{"compound": "monoclinic Mn2VS6", "space_group": "C2/m", "method": "r²SCAN+rVV10", "Mn 3d orbital occupancy per atom": 5.3, "Mn 3d-band center vs. EF (occupied states) [eV]": -3.46, "V 3d orbital occupancy per atom": 3.7, "V 3d-band center vs. EF (occupied states) [eV]": -2.55, "S 3p orbital occupancy per atom": 4.5, "S 3p-band center vs. EF (occupied states) [eV]": -3.23}
{"compound": "monoclinic SrLaZnRuO6", "space_group": "Pc", "method": "DFT (r2SCAN)", "Ru 4d orbital occupancy per atom": 5.5, "centroid of the occupied Ru 4d PDOS (E_VBM = 0) [eV]": -4.03, "O 2p orbital occupancy per atom": 5.0, "centroid of the occupied O 2p PDOS (E_VBM = 0) [eV]": -2.64}
{"compound": "AgNb4O9(AsO4)", "space_group": "Cmcm", "method": "DFT (r2SCAN)", "Ag 4d orbital occupancy per atom": 9.9, "centroid of the occupied Ag 4d PDOS (E_VBM = 0) [eV]": -0.92, "Nb 4d orbital occupancy per atom": 2.5, "centroid of the occupied Nb 4d PDOS (E_VBM = 0) [eV]": -3.80, "As 4s orbital occupancy per atom": 0.5, "centroid of the occupied As 4s PDOS (E_VBM = 0) [eV]": -9.37}
{"compound": "triclinic K3In(IO3)6", "space_group": "P-1", "method": "DFT (r2SCAN)", "I 5p orbital occupancy per atom": 2.2, "centroid of the occupied I 5p PDOS (E_VBM = 0) [eV]": -4.90, "O 2p orbital occupancy per atom": 5.0, "centroid of the occupied O 2p PDOS (E_VBM = 0) [eV]": -2.15}